When CdZnW2O8 in P2 (-1.5% biaxial strain in the (010) plane) is calculated with PET-OMat-S (machine-learned potential), the energy relative to the unstrained cell is 3.702 meV/atom and the mean in-plane stress, positive in tension is -3.179 GPa. When Cd3HgTe4 in Cm (-0.5% biaxial strain in the (010) plane) is calculated with DFT (PBEsol), the energy relative to the unstrained cell is 0.400 meV/atom and the mean in-plane stress, positive in tension is -0.304 GPa. We ran PET-OMAD-S (machine-learned potential) on Hf2N5Nb2Zr in R3m, rhombohedral (+3.6% uniaxial strain along [11-20]) and found that its energy relative to the unstrained cell is 12.21 meV/atom and its uniaxial stress, positive in tension is 9.155 GPa. We ran DFT (PBE) on FeNiPdPt in Pmmm, orthorhombic (+2.4% biaxial strain in the (010) plane, other dimensions held) (remark: doubtful) and found that its energy relative to the unstrained cell is 18.61 meV/atom. When CaHgOS in P6_3mc, hexagonal (+1.6% biaxial strain in the (0001) plane) is calculated with SevenNet-0 (machine-learned potential), the energy relative to the unstrained cell is 3.755 meV/atom and the mean in-plane stress, positive in tension is 1.788 GPa. When In4Se3S in P3m1 (+2.4% biaxial strain in the (0001) plane) is calculated with PET-OMat-S+D3(BJ) (machine-learned potential), the energy relative to the unstrained cell is 7.631 meV/atom and the mean in-plane stress, positive in tension is 1.743 GPa. When PbSSnTe in R3m, rhombohedral (-1.5% biaxial strain in the (0001) plane, other dimensions held) is calculated with DFT-LDA, the energy relative to the unstrained cell is 5.112 meV/atom and the mean in-plane stress, positive in tension is -2.055 GPa. When zinc blende AsIn in F-43m, cubic (+2% uniaxial strain along [001], other dimensions held) is calculated with DFT (r2SCAN), the energy relative to the unstrained cell is 2.802 meV/atom and the uniaxial stress, positive in tension is 1.560 GPa. When ordered Sn0.75Ge0.25Se in Pm, monoclinic (+1% biaxial strain in the (001) plane) is calculated with optB88-vdW, the energy relative to the unstrained cell is 1.321 meV/atom and the mean in-plane stress, positive in tension is 0.732 GPa. When Nb2CN in P4/mmm (+0.5% biaxial strain in the (001) plane) is calculated with PET-OMAD-S (machine-learned potential), the energy relative to the unstrained cell is 1.155 meV/atom and the mean in-plane stress, positive in tension is 3.354 GPa. When CdPbSSe in R3m, rhombohedral (+1.6% biaxial strain in the (0001) plane) is calculated with DFT (PBE), the energy relative to the unstrained cell is 3.273 meV/atom and the mean in-plane stress, positive in tension is 1.321 GPa. We ran GFN1-xTB (tight binding) on ordered Sn0.125Si0.875C in P3m1, trigonal (+3% uniaxial strain along [11-20]) and found that its energy relative to the unstrained cell is 10.76 meV/atom and its uniaxial stress, positive in tension is 9.874 GPa. When O4SiTi in P2, monoclinic (+3% biaxial strain in the (100) plane) is calculated with DFT (PBEsol), the energy relative to the unstrained cell is 3.237 meV/atom and the mean in-plane stress, positive in tension is 1.590 GPa. We ran SevenNet-0 (machine-learned potential) on As3N5 in Imm2, orthorhombic (+2.4% biaxial strain in the (100) plane, other dimensions held) and found that its energy relative to the unstrained cell is 5.863 meV/atom and its mean in-plane stress, positive in tension is 3.211 GPa. When GaAlPAs in R3m (+1% biaxial strain in the (11-20) plane, other dimensions held) is calculated with GFN1-xTB (tight binding), the energy relative to the unstrained cell is 2.085 meV/atom and the mean in-plane stress, positive in tension is 1.445 GPa. When ordered Si0.5Ge0.5 in P-6m2, hexagonal (-0.8% biaxial strain in the (0001) plane) is calculated with DFT (PBE), the energy relative to the unstrained cell is 1.716 meV/atom and the mean in-plane stress, positive in tension is -1.583 GPa. We ran CHGNet 0.3.0 (machine-learned potential) on AlF5Ni in C2/m, monoclinic (+1.6% biaxial strain in the (001) plane) and found that its energy relative to the unstrained cell is 4.026 meV/atom and its mean in-plane stress, positive in tension is 3.233 GPa. We ran DFT-LDA on PbSiGe2 in P-4m2 (+2.4% uniaxial strain along [100], other dimensions held) and found that its energy relative to the unstrained cell is 5.020 meV/atom and its uniaxial stress, positive in tension is 2.624 GPa. We ran PET-OMAD-S (machine-learned potential) on BaSrTi2O6 in Pm (-1.6% biaxial strain in the (100) plane) and found that its energy relative to the unstrained cell is 4.344 meV/atom and its mean in-plane stress, positive in tension is -3.787 GPa. When a sheet of SiP (+2% biaxial strain in its plane) is calculated with PET-OMat-S (machine-learned potential), the energy relative to the unstrained cell is 7.502 meV/atom and the mean in-plane stress, positive in tension is 1.925 N/m. When AlGaO3 in Cm, monoclinic (+1% biaxial strain in the (001) plane) is calculated with SevenNet-l3i5 (machine-learned potential), the energy relative to the unstrained cell is 2.219 meV/atom and the mean in-plane stress, positive in tension is 3.433 GPa. When beta-quartz O2Si (+0.75% uniaxial strain along [1-100]) is calculated with BKS (force field), the energy relative to the unstrained cell is 0.326 meV/atom and the uniaxial stress, positive in tension is 1.019 GPa. We ran SevenNet-0 (machine-learned potential) on PtPdAu2 in P2/m (+0.5% uniaxial strain along [001]) and found that its energy relative to the unstrained cell is 0.087 meV/atom and its uniaxial stress, positive in tension is 0.335 GPa. When CaP2Zn2 in P-3m1, trigonal (-2% uniaxial strain along [0001]) is calculated with DFT (PBEsol), the energy relative to the unstrained cell is 2.868 meV/atom and the uniaxial stress, positive in tension is -2.360 GPa.